DFT results

Laves phase CsBi2 (Fd-3m) by DFT (LDA) -> energy of formation -0.45 eV per atom